Calculated properties

Task: estimate the MS0 result for the tetragonal MnMoNbTa(1 1 0) surface (P4mm) (8.8 Å thick film) (remark: doubtful: it includes the strain energy of another functional's geometry).
Answer: surface energy 2.85 J/m2

Task: estimate the r²SCAN+rVV10 result for a substitutional sulfur impurity at the oxygen site in tetragonal IrRb₂CsO₄ (I-4m2) (substitution level 1/16).
Answer: substitution energy 2.00 eV

Task: estimate the DFT-PBEsol result for orthorhombic LaTeO (Cmce).
Answer: volume 22.9 Å³/atom

Q: What does DFT-PBEsol give for orthorhombic Ta₃C₂N (Ama2)?
A: The density of states within about 0.4 eV of the Fermi level is 0.451 states/eV per atom and the energy of mixing from TaN and TaC in the P-62m structure is -34.94 meV/atom.

Q: What does DFT-PBEsol give for tetragonal CrZrB (P4/nmm)?
A: The volume is 12.6 Å³/atom.

Q: What does DFT-PBEsol give for the (110) surface of SrHN (I4mm) (10.6 Å film) (remark: doubtful: the cell isn't fully relaxed)?
A: The electron affinity is 1.31 eV.

Q: What does DFT-r2SCAN give for orthorhombic Cd₂MgSSe₂ (Immm)?
A: The lattice constant a is 3.922 Å, the lattice constant b is 5.541 Å and the lattice constant c is 11.80 Å.

Q: What does DFT-HSE06 give for the monoclinic MoTi₃N₂(1 1 0) surface (C2/m) (11.3 Å thick film)?
A: The computed band gap is 0.00 eV.

Q: What does GAM give for the (110) surface of Fe3Co2Ni3 (P4mm) (5.2 Å film)?
A: The net magnetic moment is 1.81 μB/atom.

Task: estimate the DFT-HSE06 result for Cd substituting for Sc (site 2 of 2) in ScInGaN3 (P3m1) (1 in 6).
Answer: computed widest gap near the Fermi level 1.711 eV, computed gap between filled and empty levels 0.000 eV, net spin moment of the cell 1 μB and largest spin moment on one atom 0.116 μB

Task: estimate the DFT-r2SCAN result for tetragonal AlZn₂Y₂ (P4/mbm).
Answer: computed band gap 0.00 eV

Q: What does r²SCAN+SOC give for the hexagonal GaZnTi(11-20) surface (P-6m2) (16.7 Å thick film)?
A: The density of states within about 0.2 eV of the Fermi level is 0.480 states/eV per atom.

Task: estimate the DFT-r2SCAN result for tetragonal NbTiY₂Ge₂ (P-4m2).
Answer: lattice constant a 4.042 Å and lattice constant c 7.742 Å

Q: What does HISS give for the (110) surface of Nb5Pd4Au (P4/mmm) (3.9 Å film)?
A: The work function is 4.09 eV.

Task: estimate the DFT-r2SCAN result for the (110) surface of Ca2Zn3Ge (Pmc21) (7.6 Å film) (remark: doubtful: it includes the strain energy of another functional's geometry).
Answer: surface energy 1.18 J/m2

Q: What does DFT-HSE06 give for tetragonal PdRhLaSbAs (P4/nmm) (remark: doubtful: it includes the strain energy of another functional's geometry)?
A: The formation energy is -1.22 eV/atom.

Task: estimate the DFT-r2SCAN result for a neutral lanthanum antisite on the thallium site (site 1 of 2) in rhombohedral Tl₂LaRbI₆ (R3) (cell size N_atoms = 30).
Answer: mean outward shift of the defect site's first shell of neighbours -0.227 Å and largest shift of a host atom 0.478 Å

Q: What does r²SCAN+rVV10 give for the tetragonal PtSnO₄(1 1 0) surface (I4₁md) (11.6 Å thick film)?
A: The computed band gap is 0.58 eV.

Task: estimate the DFT-PBEsol result for cubic AlFeMn₂ (F-43m) (remark: doubtful: a reported test of magnetic order or of stability may not show what is said of it).
Answer: largest spin moment on one atom 2.290 μB

Q: What does AM05 give for trigonal VTiZrN₃ (P3m1)?
A: The density of states within about 0.4 eV of the Fermi level is 0.558 states/eV per atom.

Q: What does HISS+SOC give for the trigonal Ga₃InP₃Sb(11-20) surface (P3m1) (4.0 Å thick film)?
A: The computed smallest direct gap is 2.628 eV.

Q: What does DFT-r2SCAN give for the cubic V(0 0 1) surface (Fd-3m) (8.0 Å thick film)?
A: The surface energy is 2.87 J/m2.
Measurements on V (bcc, Im-3m) find a mean surface energy of 2.5 J/m².

Q: What does DFT-r2SCAN give for a substitutional aluminum impurity at the cobalt site (site 4 of 4) in trigonal Co₂Fe₂Mn (P3m1) (Al doping level: 6.25%)?
A: The density of states within about 0.4 eV of the Fermi level is 1.135 states/eV per atom, the spin polarisation near the Fermi level is -38.75 %, the net spin moment of the cell is 87.44 μB and the largest spin moment on one atom is 2.764 μB.

Q: What does MACE-MPA-0 (machine-learned potential) give for monoclinic Sn₃Ni₄Pd₄Ge (Cm)?
A: The volume is 15.5 Å³/atom.